Calculated properties

Task: estimate the r²SCAN result for GaZnNi2 (Fm-3m).
Answer: shear modulus 41.8 GPa, Young's modulus 116 GPa, Poisson ratio 0.39, density 8.94 g/cm³, hydrostatic bulk modulus 175 GPa and universal anisotropy index 22

Q: What does r²SCAN give for RhSrGeN (P4/nmm)?
A: The shear modulus is 51.8 GPa, the Young's modulus is 134 GPa, the Poisson ratio is 0.29, the density is 6.48 g/cm³, the hydrostatic bulk modulus is 105 GPa and the universal anisotropy index is 0.31.